DFT results

DFT (r2SCAN) predicts that a neutral Ga-on-Si antisite in Ta5Ga2Si (space group Fmmm) (32-atom cell) has a density of states N(E) averaged over approximately EF ± 0.4 eV of 0.411 states/eV per atom.
hybrid DFT (HSE06) gives a neutral Co-on-Ta antisite (Co(Ta)) in tetragonal TaIrCoAl (space group P4mm) (32 atoms/cell) a density of states N(E) averaged over approximately EF ± 0.4 eV of 0.335 states/eV per atom.
DFT-PBEsol predicts that a neutral B vacancy (V(B)) in cubic Sc2Rh6B (space group Fm-3m) (36 atoms/cell) has a density of states N(E) averaged over approximately EF ± 0.4 eV of 0.796 states/eV per atom.
hybrid DFT (HSE06) predicts that orthorhombic Ni2In3Bi (space group Fmm2) has a density of states N(E) averaged over approximately EF ± 0.4 eV of 0.370 states/eV per atom.
rev-vdW-DF2 gives Nb-site vanadium (next to 3 Se and 3 Te) in trigonal NbWSe2Te2 (space group P3m1) (with 25% vanadium) a density of states N(E) averaged over approximately EF ± 0.4 eV of 0.459 states/eV per atom, a spin polarisation in the vicinity of the Fermi level of -2.87 % and a largest local magnetic moment (spin contribution) of 0.854 μB.
hybrid DFT (HSE06) gives a neutral Ti vacancy (V(Ti)) in rhombohedral TiTa5C3 (space group R3) (36 atoms/cell) a density of states N(E) averaged over approximately EF ± 0.4 eV of 0.340 states/eV per atom.
HISS predicts that Fe-site Co (Co(Fe)) in tetragonal Nb2Fe (space group I4/mcm) (substituted fraction x = 1/8) has a density of states N(E) averaged over approximately EF ± 0.4 eV of 0.662 states/eV per atom.
vdW-DF2 gives a neutral Sc vacancy (V(Sc)) (4-fold site) in tetragonal Sc6RuCo (space group I4/mmm) (32 atoms/cell) a density of states N(E) averaged over approximately EF ± 0.4 eV of 1.263 states/eV per atom and a largest local magnetic moment (spin contribution) of 0.003 μB.
hybrid DFT (HSE06) predicts that Ti-site Ir (Ir(Ti)) in hexagonal TiB2 (substituted fraction x = 1/8) has a density of states N(E) averaged over approximately EF ± 0.4 eV of 0.185 states/eV per atom.
MS0 gives Hf-site Zr (Zr(Hf)) in tetragonal HfMoN (space group P4/nmm) (with 25% zirconium) a density of states N(E) averaged over approximately EF ± 0.4 eV of 0.379 states/eV per atom.
r2SCAN+D3(BJ) predicts that monoclinic Hf3TaS2Te6 (space group P2/m) has a density of states N(E) averaged over approximately EF ± 0.4 eV of 0.370 states/eV per atom, a GH of 21.15 GPa, a VRH Young's modulus of 50.63 GPa and a Poisson's ratio νH in the Hill approximation of 0.197.
OFR2 predicts that Pt4Cu2InGa (space group I4/mmm) has a density of states N(E) averaged over approximately EF ± 0.4 eV of 0.245 states/eV per atom.
DFT-PBEsol gives Na substituting for Sc (15-fold site) in Sc5Ge3 (space group P63/mcm) (1 in 20) a density of states N(E) averaged over approximately EF ± 0.4 eV of 0.678 states/eV per atom.
DFT (r2SCAN) gives monoclinic Sr4Sn2Bi5 (space group P2/m) a density of states N(E) averaged over approximately EF ± 0.4 eV of 0.435 states/eV per atom.
optB86b-vdW gives Zr substituting for Hf (site 2 of 2) in Hf2AsP (space group R3m) (1 in 26) a density of states N(E) averaged over approximately EF ± 0.4 eV of 0.202 states/eV per atom.
HSE12s predicts that orthorhombic Y2AgZn4Al3 (space group C222) (remark: doubtful) has a density of states N(E) averaged over approximately EF ± 0.4 eV of 0.321 states/eV per atom.
OFR2 gives Co-site Ni (Ni(Co)) (site 5 of 5) in hexagonal FeCo9 (space group P-6m2) (with 3.7% nickel) a density of states N(E) averaged over approximately EF ± 0.4 eV of 0.916 states/eV per atom, a spin polarisation in the vicinity of the Fermi level of -61.87 %, a net μ_spin per cell of 50.97 μB and a largest local magnetic moment (spin contribution) of 2.543 μB.
DFT (r2SCAN) gives a neutral Ir vacancy (V(Ir)) in tetragonal IrPdZnSn (space group I-4m2) (32 atoms/cell) a density of states N(E) averaged over approximately EF ± 0.4 eV of 0.364 states/eV per atom.
r2SCAN+rVV10 gives tetragonal CoNi3Cu4 (space group P4mm) a density of states N(E) averaged over approximately EF ± 0.4 eV of 0.649 states/eV per atom, a spin polarisation in the vicinity of the Fermi level of -53.18 % and a largest local magnetic moment (spin contribution) of 2.008 μB.
rVV10 predicts that a neutral Se vacancy (V(Se)) (site 3 of 4) in trigonal Hf2TaSe4Te2 (space group P3m1) (36 atoms/cell) has a density of states N(E) averaged over approximately EF ± 0.4 eV of 0.444 states/eV per atom.
DFT-PBEsol predicts that ZnAl5 (space group P2/m) has a density of states N(E) averaged over approximately EF ± 0.4 eV of 0.365 states/eV per atom.
HSE03+SOC predicts that a neutral Zr vacancy in Sc3Zr (space group C2/m) (32-atom cell) has a density of states N(E) averaged over approximately EF ± 0.4 eV of 1.318 states/eV per atom.
DFT (r2SCAN) gives Cu substituting for Zr in AlB2-type ZrB2 (space group P6/mmm) (25% Cu) a density of states N(E) averaged over approximately EF ± 0.4 eV of 0.242 states/eV per atom.
TASK gives a neutral Hf-on-In antisite (Hf(In)) in hexagonal Hf4ZnInN2 (space group P-6m2) (32 atoms/cell) a density of states N(E) averaged over approximately EF ± 0.4 eV of 0.357 states/eV per atom.